Calculated properties

Tetrakis(dimethylamido)hafnium adsorbed on a full inhibitor layer of benzotriazole (bound by benzotriazole + OH* → C6H4N3* + H2O; 4.2 per nm²), less one molecule per cell, on non-crystalline HfO₂ with 6.7 surface OH groups per square nanometer (1.19 nm² cell, gas at 10 Pa) was studied in transition-state theory on rev-vdW-DF2//r2SCAN+rVV10 (remark: not checked against measurements; one patch of a glass that a learned potential made; with estimated vibrations), where its log10 of the equilibrium fractional coverage by the intact molecule, ignoring reactions (250 °C) equals -9.4.

Within transition-state theory on r2SCAN+rVV10, H2 adsorbed on a full inhibitor layer of trimethoxy(phenyl)silane (bound by SiPh(OMe)3 → SiC9H13O3* + ½ H2; 1.3 per nm²) on bare W(110) (1.48 nm² cell, gas at 10 Pa) (remark: this method missed its lab check on layers' densities and losses; some of the layer's molecules broke further as it was packed) is found to have a log10 of the equilibrium fractional coverage by the intact molecule, ignoring reactions (250 °C) of -7.7.

Within transition-state theory on rev-vdW-DF2//r2SCAN+rVV10, H2O adsorbed on a full inhibitor layer of CF3COOH (bound by CF3COOH + OH* → C2O2F3* + H2O; 3.4 per nm²) on amorphous SiO2 with 4.1 OH per nm² (1.45 nm² cell, gas at 10 Pa) (remark: r2SCAN+rVV10 missed its lab check on layers' densities and losses; one patch of a glass that a learned potential made; the slab has a lower form) is found to have a log10 of the equilibrium fractional coverage by the intact molecule, ignoring reactions (250 °C) of -6.8.